Computed values

crystal, space group, system, theory, remark, result
ZnGaInO4, "P2/m, monoclinic", "substitutional P impurity at the O site, Ga and Zn ordered in rows, charge +2, spin 1/2, on the O site with 2 Ga and 2 Zn at a mean 2.03 Å, about C1 symmetry, nucleus: O with 1 P at 1.61 Å and 1 In at 2.20 Å, 1.61 Å from the atom with the most spin", DD-PBE0 on HSE06 geometries, "this charge is never the stable one; the sign means little, as η is near 1", e²qQ/h for ¹⁷O -6.29 MHz
GaAs, "F-43m, cubic", "Cd_Ga at the ISF on the (111) plane, q = -1", r²SCAN (VASP), -, "Q_Bader(Cd), site nearest the fault plane 0.5 e; closest cadmium–arsenic contact at the position nearest the plane of the fault 2.587 angstrom; Cd off-site displacement (site nearest the fault plane) 0.02 angstrom; Bader charge on Cd in the bulk-like region far from the fault 0.5 e; minimum Cd–As distance far from the fault plane 2.578 angstrom; distance of the Cd atom from its ideal site in the bulk-like region far from the fault 0.00 angstrom"
"a-SiCN:H (39 at.% H, Si36N22C28H54)", -, "reaction Si-H + NH3 → Si-NH2 + H2 of one molecule with one Si-H bond, at one 1.49 Å bond picked for a low product, with the attacked Si bonded to 1 H, 2 N and 1 C, and the leaving H to 1 Si", PBE0-D3(BJ) on r²SCAN+rVV10 geometries, "barely checked against measurements; the glass is a bond-switching model; other bonds change too; probably about 0.2 eV too low, to judge by coupled cluster on molecules", energy of the transition state with respect to the separated reactants (free molecule and glass) 1.14 eV; E_act with respect to the molecule's most favorable state next to the bond 1.44 eV
"Si(100)-(2×1), with one Cl on each dimer atom", -, "C atom (in C4H8O; bonded to H, O and C, and to Si of the surface) of reacted butanal (inserted into a surface Si-Si bond), coverage 0.85 per nm²", r²SCAN ΔSCF on r²SCAN+rVV10 geometries, other products may be lower, "EB(C 1s) (adsorbate-free surface E_vac = 0, calibrated to one experimental line) 290.82 eV"
θ-TaN, -, substitutional Si impurity at the Ta site, DFT-PBEsol, a doubtful electronic state; not checked against measurements, minimum principal component of the elastic dipole tensor (positive = expansive) -6.4 eV; intermediate principal elastic dipole component (sign convention: positive = expansive) -6.4 eV; largest principal value of the elastic dipole tensor (positive for lattice expansion) 3.7 eV
rutile GeO2, "P4_2/mnm, tetragonal", "missing Ge atom paired with a substitutional As impurity at the Ge site, q = -3", DFT-r2SCAN, -, average net Bader charge of 2 oxygen atoms at a distance of 1.3 Å from the defect centre -1.19 e; average Bader charge of 2 O atoms 2.4 Å from the defect center (lower-valued of 2 types at that distance) -1.26 e; 2-atom average QTAIM charge for the higher-valued of 2 kinds of O site 2.4 Å from the defect centre -1.20 e; average net Bader charge of 2 germanium atoms at a distance of 3.1 Å from the defect centre 2.58 e; average net Bader charge of 4 oxygen atoms at a distance of 3.1 Å from the defect centre -1.26 e; average net Bader charge of 3 germanium atoms at a distance of 4.1 Å from the defect centre 2.57 e
elementary step Ti(NH2)I* → TiI* + NH2* on TiN(100) with mixed N/Ti termination, -, -, r²SCAN+rVV10//rev-vdW-DF2, this method puts whole depositions too far uphill, "surface reaction energy ΔE, each adsorbate in its own cell 1.79 eV"
β-Si3N4, -, "substitutional Mn impurity at the Si site, charge -1, spin 2, about Cs symmetry, nucleus: N with 2 Si at 1.67 Å and 1 Mn at 1.93 Å, 1.93 Å from the atom with the most spin, mean of 2 alike", PBEsol on HSE06 geometries, -, ¹⁴N Fermi contact hyperfine constant 1.87 MHz; axial part b of the ¹⁴N hyperfine interaction (A∥ = a_iso + 2b) 0.78 MHz; CQ(¹⁴N) 0.83 MHz; N↑ − N↓ in the atom's Voronoi cell 0.107 electrons